Computed values

compound & space group & case & method & remark & result \\
\hline
NaBaHfBiO$_6$ & No. 216 & - & PBEsol & - & calculated smallest direct gap 1.407 eV \\
Re$_2$MoO$_9$ & No. 65 & - & SevenNet-0 (machine-learned potential) & without LO-TO splitting & highest zone-center phonon frequency 728 cm⁻¹ \\
Ge$_2$As$_2$Te$_5$ & No. 164 & (0001) in-plane biaxial strain of -2% & rev-vdW-DF2 & - & strain normal to the (0001) plane 2.360 % \\
ordered AgBr$_{0.75}$Cl$_{0.25}$ & No. 221 & - & HSE06 & - & calculated band gap 2.00 eV \\
In$_2$Al$_5$ & No. 12 & (100) in-plane biaxial strain of -0.5% & PBEsol & - & density of states within about 0.2 eV of the Fermi level 0.400 states/eV per atom \\
ordered In$_{0.5}$Al$_{0.5}$As & No. 123 & - & LDA & - & calculated band gap 0.00 eV \\
MoIn$_2$B$_2$ & No. 44 & - & PBEsol & - & density 7.554 g/cm³; mean distance to the nearest neighbour 2.107 Å; lattice constant a 3.263 Å; lattice constant b 8.549 Å; lattice constant c 5.473 Å; mean distance from the In site to its 7 nearest neighbours 2.766 Å \\
ordered MnTe$_{0.75}$Se$_{0.25}$ & No. 221 & in the unit cell of Ca$_4$Te$_3$Se & PBEsol & - & net magnetic moment 2.50 μB per atom \\
ordered Hg$_{0.4}$Zn$_{0.6}$Se$_{0.2}$Te$_{0.8}$ & No. 44 & (001) in-plane biaxial strain of -3% & PET-OMat-S (machine-learned potential) & - & volume 30.3 Å³ per atom \\
MoPtNiAl3 & Amm2 & -2.4% uniaxial strain along [100] & r2SCAN & - & volume 13.7 Å³ per atom \\
SnAl$_2$ZrO$_6$ & No. 155 & under 4.5 GPa & PBEsol & - & lattice constant a 5.238 Å; lattice constant c 12.65 Å; density 5.964 g/cm³; mean distance to the nearest neighbour 1.948 Å; mean distance from the Sn site to its 3 nearest neighbours 2.330 Å \\
PtCoSi$_2$ & No. 123 & - & LDA (VWN) & - & density of states within about 0.2 eV of the Fermi level 0.607 states/eV per atom; mean Fermi velocity 5.149 10⁵ m/s \\
Li$_2$PdO$_2$ & No. 71 & -2.25% uniaxial strain parallel to [010] & PBEsol & - & lowest optical phonon at the zone centre (negative if imaginary) 207.9 cm⁻¹; mean electronic relative permittivity 5.520 \\
PtZrTiS$_6$ & - & two-dimensional (2D) nanosheet & PBE & - & ionization potential 6.16 eV \\
TaSi$_4$C$_5$ & No. 156 & - & PET-MAD-S 1.6 (machine-learned potential) & - & shear modulus (Hill average) 142.9 GPa; Young's modulus (Hill average) 348.6 GPa; elastic constant C11 428.9 GPa; elastic constant C12 94.13 GPa; elastic constant C13 84.26 GPa; elastic constant C33 484.9 GPa \\
ordered Pb$_3$Hg$_{0.5}$Zn$_{0.5}$Se$_4$ & No. 10 & - & optB88-vdW & - & volume 29.8 Å³ per atom \\